Calculated properties

the gas-phase reaction TaCl5(PH3) → TaCl5 + PH3 by a collision-limit estimate on CCSD(T)//PBE0-D3(BJ) (remark: not checked against measurements) -> log10(k∞,max/s⁻¹) at 200 °C 10.3, log10(k∞,max/s⁻¹) at 300 °C 11.5, log10(k∞,max/s⁻¹) at 400 °C 12.2
the gas-phase reaction RhI2 → RhI + I by a collision-limit estimate on CCSD(T)//PBE0-D3(BJ) (remark: not checked against measurements; a ground state's spin is unsure; spin-orbit coupling is treated only roughly; a large T1 diagnostic; the program warned about an electronic state) -> log10(k∞,max/s⁻¹) at 200 °C -4.9, log10(k∞,max/s⁻¹) at 300 °C -1.2, log10(k∞,max/s⁻¹) at 400 °C 1.4
the gas-phase reaction Ca(OMe)2 → Ca(OMe) + OMe by a collision-limit estimate on ωB97M(2)//PBE0-D3(BJ) (remark: not checked against measurements) -> log10(k∞,max/s⁻¹) at 200 °C -25.8, log10(k∞,max/s⁻¹) at 300 °C -18.3, log10(k∞,max/s⁻¹) at 400 °C -13.0
gas-phase reaction Zr(SiH3)4 → Zr(SiH3)3 + SiH3 by a collision-limit estimate on PBE0-D3(BJ) (remark: not checked against measurements) -> log10(k∞,max/s⁻¹) at 300 °C -2.1, log10(k∞,max/s⁻¹) at 400 °C 0.9
gas-phase reaction Hf(NEt2)(OMe)3 → Hf(OMe)3 + NEt2 by a collision-limit estimate on ωB97M(2)//PBE0-D3(BJ) (remark: not checked against measurements) -> log10(k∞,max/s⁻¹) at 200 °C -21.4, log10(k∞,max/s⁻¹) at 300 °C -14.1, log10(k∞,max/s⁻¹) at 400 °C -9.0
gas-phase reaction [In(CF3)3]2 → 2 In(CF3)3 by a collision-limit estimate on ωB97M-V//PBE0-D3(BJ) (remark: not checked against measurements) -> log10(k∞,max/s⁻¹) at 200 °C 10.6, log10(k∞,max/s⁻¹) at 300 °C 12.3
the gas-phase reaction Mg(OAc)2 → Mg(OAc) + OAc by a collision-limit estimate on PBE0-D3(BJ) (remark: not checked against measurements) -> log10(k∞,max/s⁻¹) at 200 °C -37.0, log10(k∞,max/s⁻¹) at 300 °C -27.1, log10(k∞,max/s⁻¹) at 400 °C -20.2